{"formula": "aniline adsorbed on 4H-SiC(0001), with one OH on each top Si atom", "case": "molecularly adsorbed at 1.02 per nm²", "xc": "HSE06-D3//r2SCAN+rVV10", "remark": "not checked against measurements; an idealized termination", "adsorption energy (negative if bound) [eV]": -0.64}
{"formula": "the gas-phase dissociation Re(OH)4 → Re(OH)3 + OH", "xc": "ωB97M-V//ωB97X-D3(BJ)", "remark": "not checked against measurements", "bond dissociation energy at 0 K [eV]": 3.37}
{"formula": "clean TiN(100)", "case": "reaction MoO2Br2 → MoO2Br* + Br* at a full inhibitor layer of acetylacetone (enol) (bound by Hacac → C5H7O2* + ½ H2; 3.4 per nm²), less one molecule per cell,, 1.78 nm² supercell, gas pressure 10 Pa", "xc": "transition-state theory on rev-vdW-DF2//r2SCAN+rVV10", "remark": "not checked against measurements; from a constrained structure, not a true saddle; the adsorbed precursor is ionized, so this holds only at about one per cell; the top may be a constrained point on the way into the layer; with estimated vibrations", "log10 of the net rate per site in s⁻¹, ignoring competing reactions (250 °C)": 3.8, "log10 of the net rate per site in s⁻¹, ignoring competing reactions (400 °C)": 3.0, "log10 of the net rate per site in s⁻¹, ignoring competing reactions (550 °C)": 2.5}
{"formula": "hydrogenated amorphous silicon nitride (SiN:H) with 20% H (modelled as Si44N62H26)", "case": "reaction Si-H + H2S → Si-SH + H2 of one molecule with one Si-H bond, at one 1.47 Å bond picked for a low transition state, with the attacked Si bonded to 1 H and 3 N, and the leaving H to 1 Si", "xc": "r2SCAN+rVV10", "remark": "this method missed its lab check on reaction energies; the glass is a bond-switching model", "free energy of reaction (each gas at 1 bar, with the by-product removed to the gas, 25 °C) [eV]": 0.17, "free energy of reaction (each gas at 1 bar, with the by-product removed to the gas, 400 °C) [eV]": 0.31, "free energy of reaction (each gas at 1 bar, with the by-product removed to the gas, 900 °C) [eV]": 0.45}
{"formula": "H2O adsorbed on bare amorphous Al2O3", "case": "coverage 0.90 per nm², reacted: split into OH (on Al) and H (on O), 1 O-H bond opened", "xc": "RPBE-D3//r2SCAN+rVV10", "remark": "not checked against measurements; one small patch, and a learned potential made the glass; other products may be lower", "reactive adsorption energy from the gas (negative if exothermic) [eV]": -1.83}
{"formula": "amorphous In-Ga-Zn-O (In:Ga:Zn = 2:1:1)", "case": "Ga atom (neighbours O at 1.82, 1.83, 1.84 and 1.89 Å; nearest metal Zn at 3.01 Å), defect-free, melt-quenched sample 3", "xc": "HSE06 ΔSCF on r2SCAN geometries", "remark": "not checked against measurements; a learned potential made the glass", "core-level Ga 2p binding-energy shift (relative to its element's mean in the defect-free film) [eV]": -0.21}
{"formula": "amorphous In-Ga-Zn-O (In:Ga:Zn = 1:2:1)", "case": "O atom (of a hydroxyl; neighbours In at 2.21 Å (which has 6 O), In at 2.25 Å (5 O); H at 0.977 Å; 0.98 Å from the defect) at interstitial H (charge +1; as a hydroxyl; nearest metals Ga at 2.4 Å, In at 2.6 Å, In at 2.7 Å, In at 2.9 Å and In at 3.0 Å)", "xc": "r2SCAN ΔSCF", "remark": "a learned potential made the glass; without the cell's charged background, about 0.2 eV higher per unit of positive charge", "core-level O 1s binding-energy shift (relative to its element's mean in the defect-free film) [eV]": 0.75}
{"formula": "phosphorus-doped SiGe (F-43m) with a dopant concentration of 8.7×10²⁰ atoms/cm³ (3.7% of the germanium replaced)", "case": "ordered alloy, periodically repeated neutral dopants, lattice constants fixed at the undoped r2SCAN values, no SOC", "xc": "LAK on r2SCAN geometries", "remark": "the same calculation in HSE06 missed its lab check", "optical effective mass (undoped host with as many electrons in rigid bands) [m_e]": 0.385, "unscreened plasma energy (undoped host with as many electrons in rigid bands) [eV]": 1.76}